Q: What does DFT (PBEsol) give for W substituting for Cu in CuAlTe2 [I-42d] (1 in 8)?
A: The total spin magnetic moment of the cell is 1.001 μ_B and the largest on-site spin moment is 0.410 μ_B.

Q: What does r2SCAN+rVV10 give for a neutral O vacancy in LiMnO2 [Fddd] (32-atom cell)?
A: The total spin magnetic moment of the cell is 0.000 μ_B and the largest on-site spin moment is 3.797 μ_B.